Simulation summary

Q: What does r²SCAN shifted to the HSE06 gap + SOC give for Cs5TlF6 in C2/m?
A: The threshold energy for direct absorption of 1 per micrometer is 5.77 eV, the calculated excess of the optical onset over the energy gap is 0.01 eV, the threshold energy for direct absorption of 10 per micrometer is 5.77 eV, the optical absorption coefficient for vertical transitions at a wavelength of 589 nm is 0.00 per μm and the ideal solar conversion efficiency of a 0.5 micron thick PV cell without phonon-assisted absorption is 0.0 %.

Task: estimate the r²SCAN+rVV10 shifted to the HSE06 gap result for rubidium lithium lanthanum bromide (Rb<sub>2</sub>LiLaBr<sub>6</sub>) in No. 14.
Answer: threshold energy for direct absorption of 1 per micrometer 5.73 eV, calculated excess of the optical onset over the energy gap 0.08 eV, threshold energy for direct absorption of 10 per micrometer 5.81 eV, optical absorption coefficient for vertical transitions at a wavelength of 589 nm 0.00 per μm and ideal solar conversion efficiency of a 0.5 micron thick PV cell without phonon-assisted absorption 0.0 %

Task: estimate the r²SCAN shifted to the HSE06 gap result for BaSnO3 in R-3m.
Answer: threshold energy for direct absorption of 1 per micrometer 4.72 eV, calculated excess of the optical onset over the energy gap 0.73 eV, threshold energy for direct absorption of 10 per micrometer 5.51 eV, optical absorption coefficient for vertical transitions at a wavelength of 589 nm 0.00 per μm and ideal solar conversion efficiency of a 0.5 micron thick PV cell without phonon-assisted absorption 0.0 %

Task: estimate the r²SCAN+rVV10 shifted to the HSE06 gap result for ZnGe<sub>2</sub>Cl<sub>6</sub> in No. 15.
Answer: threshold energy for direct absorption of 1 per micrometer 4.01 eV, calculated excess of the optical onset over the energy gap 0.05 eV, threshold energy for direct absorption of 10 per micrometer 4.22 eV, optical absorption coefficient for vertical transitions at a wavelength of 589 nm 0.00 per μm and ideal solar conversion efficiency of a 0.5 micron thick PV cell without phonon-assisted absorption 0.0 %

Task: estimate the r²SCAN shifted to the HSE06 gap result for calcium scandium fluoride (CaScF<sub>5</sub>) in No. 15.
Answer: threshold energy for direct absorption of 1 per micrometer 9.20 eV, calculated excess of the optical onset over the energy gap 0.24 eV, threshold energy for direct absorption of 10 per micrometer 9.38 eV, optical absorption coefficient for vertical transitions at a wavelength of 589 nm 0.00 per μm and ideal solar conversion efficiency of a 0.5 micron thick PV cell without phonon-assisted absorption 0.0 %

Q: What does r²SCAN+rVV10 shifted to the HSE06 gap give for C<sub>19</sub>H<sub>15</sub>NO<sub>4</sub> in No. 2?
A: The threshold energy for direct absorption of 1 per micrometer is 3.69 eV, the calculated excess of the optical onset over the energy gap is 0.01 eV, the threshold energy for direct absorption of 10 per micrometer is 4.16 eV, the optical absorption coefficient for vertical transitions at a wavelength of 589 nm is 0.00 per μm and the ideal solar conversion efficiency of a 0.5 micron thick PV cell without phonon-assisted absorption is 0.6 %.

Task: estimate the r²SCAN+rVV10 shifted to the HSE06 gap result for Zn3PI3 in Pm.
Answer: threshold energy for direct absorption of 1 per micrometer 3.12 eV, calculated excess of the optical onset over the energy gap 0.05 eV, threshold energy for direct absorption of 10 per micrometer 3.93 eV, optical absorption coefficient for vertical transitions at a wavelength of 589 nm 0.00 per μm and ideal solar conversion efficiency of a 0.5 micron thick PV cell without phonon-assisted absorption 3.3 %

Task: estimate the r²SCAN shifted to the HSE06 gap result for TlHPO<sub>3</sub> in No. 14.
Answer: threshold energy for direct absorption of 1 per micrometer 4.51 eV, calculated excess of the optical onset over the energy gap 0.02 eV, threshold energy for direct absorption of 10 per micrometer 5.43 eV, optical absorption coefficient for vertical transitions at a wavelength of 589 nm 0.00 per μm and ideal solar conversion efficiency of a 0.5 micron thick PV cell without phonon-assisted absorption 0.0 %

Task: estimate the r²SCAN+rVV10 shifted to the HSE06 gap result for thallium mercury rhenium chloride (Tl<sub>2</sub>HgReCl<sub>8</sub>) in No. 2.
Answer: threshold energy for direct absorption of 1 per micrometer 2.95 eV, calculated excess of the optical onset over the energy gap 0.17 eV, threshold energy for direct absorption of 10 per micrometer 3.93 eV, optical absorption coefficient for vertical transitions at a wavelength of 589 nm 0.00 per μm and ideal solar conversion efficiency of a 0.5 micron thick PV cell without phonon-assisted absorption 3.7 %

Q: What does r²SCAN shifted to the HSE06 gap give for Ca5PbS6 in C2/m?
A: The threshold energy for direct absorption of 1 per micrometer is 3.88 eV, the calculated excess of the optical onset over the energy gap is 0.54 eV, the threshold energy for direct absorption of 10 per micrometer is 4.47 eV, the optical absorption coefficient for vertical transitions at a wavelength of 589 nm is 0.00 per μm and the ideal solar conversion efficiency of a 0.5 micron thick PV cell without phonon-assisted absorption is 0.2 %.

Q: What does r²SCAN+U shifted to the HSE06 gap give for francium gadolinium molybdenum oxide (FrGdMo<sub>2</sub>O<sub>8</sub>) in No. 13?
A: The threshold energy for direct absorption of 1 per micrometer is 5.33 eV, the calculated excess of the optical onset over the energy gap is 0.26 eV, the threshold energy for direct absorption of 10 per micrometer is 5.51 eV, the optical absorption coefficient for vertical transitions at a wavelength of 589 nm is 0.00 per μm and the ideal solar conversion efficiency of a 0.5 micron thick PV cell without phonon-assisted absorption is 0.0 %.

Task: estimate the r²SCAN shifted to the HSE06 gap result for K3ScSb2O6 in P-3m1.
Answer: threshold energy for direct absorption of 1 per micrometer 4.09 eV, calculated excess of the optical onset over the energy gap 0.41 eV, threshold energy for direct absorption of 10 per micrometer 4.35 eV, optical absorption coefficient for vertical transitions at a wavelength of 589 nm 0.00 per μm and ideal solar conversion efficiency of a 0.5 micron thick PV cell without phonon-assisted absorption 0.0 %

Q: What does r²SCAN+rVV10 shifted to the HSE06 gap give for CrH<sub>2</sub>C<sub>4</sub>PO<sub>4</sub> in No. 64?
A: The threshold energy for direct absorption of 1 per micrometer is 3.21 eV, the calculated excess of the optical onset over the energy gap is 0.07 eV, the threshold energy for direct absorption of 10 per micrometer is 3.69 eV, the optical absorption coefficient for vertical transitions at a wavelength of 589 nm is 0.00 per μm and the ideal solar conversion efficiency of a 0.5 micron thick PV cell without phonon-assisted absorption is 2.0 %.

Q: What does r²SCAN shifted to the HSE06 gap give for NaHg2GaF8 in P2/m?
A: The threshold energy for direct absorption of 1 per micrometer is 4.65 eV, the calculated excess of the optical onset over the energy gap is 0.78 eV, the threshold energy for direct absorption of 10 per micrometer is 5.81 eV, the optical absorption coefficient for vertical transitions at a wavelength of 589 nm is 0.00 per μm and the ideal solar conversion efficiency of a 0.5 micron thick PV cell without phonon-assisted absorption is 0.0 %.

Q: What does r²SCAN+rVV10 shifted to the HSE06 gap give for C<sub>6</sub>H<sub>14</sub>N<sub>8</sub>O<sub>2</sub> in No. 15?
A: The threshold energy for direct absorption of 1 per micrometer is 6.60 eV, the calculated excess of the optical onset over the energy gap is 0.09 eV, the threshold energy for direct absorption of 10 per micrometer is 6.69 eV, the optical absorption coefficient for vertical transitions at a wavelength of 589 nm is 0.00 per μm and the ideal solar conversion efficiency of a 0.5 micron thick PV cell without phonon-assisted absorption is 0.0 %.

Task: estimate the r²SCAN shifted to the HSE06 gap result for potassium sodium plutonium fluoride (K<sub>2</sub>NaPuF<sub>6</sub>) in No. 14.
Answer: threshold energy for direct absorption of 1 per micrometer 6.22 eV, calculated excess of the optical onset over the energy gap 2.29 eV, threshold energy for direct absorption of 10 per micrometer 6.54 eV, optical absorption coefficient for vertical transitions at a wavelength of 589 nm 0.00 per μm and ideal solar conversion efficiency of a 0.5 micron thick PV cell without phonon-assisted absorption 0.0 %